DFT results

formula  space group  system  functional  remark  result
La3AuZn2  -  film, in (110) orientation,, thickness ~8 Å, Hg replacing the outermost Au atoms  mBEEF  -  N(E) within ~0.2 eV of EF 0.983 states/eV per atom
La3AuAl3Si2(10-10) surface  P-62m  thickness t = 12.5 Å  mBEEF  -  N(E) within ~0.2 eV of EF 0.378 states/eV per atom
Zr4PdAg  P4/mmm  -  r2SCAN+SOC  -  N(E) within ~0.2 eV of EF 0.496 states/eV per atom
Ge3Cl8  P21/c  -  r2SCAN  -  CBM effective mass 1.34 m_e
Pb3Zr2TiO9  Cm  Bi_Zr defect, site fraction 1/6  DD-RSH-CAM  -  calculated energy of the lowest unoccupied state relative to the highest occupied state 2.042 eV; total magnetic moment per cell 1 μ_B; maximum atom-resolved spin moment 0.213 μ_B
LaRhNiSi2(100) surface  I-4m2  thickness t = 4.1 Å  MACE-MPA-0 (machine-learned potential)  -  γ_surf 1.30 J/m2
In3Al3PAs5  R3  neutral Al interstitial, 24-atom cell, from the pure elements  r2SCAN+D3(BJ)  doubtful: it includes the strain energy of another functional's geometry  formation enthalpy 2.83 eV
Nb2CSe2  -  P_C defect in a sheet, site fraction 1/9  PBEsol  -  work function φ 5.01 eV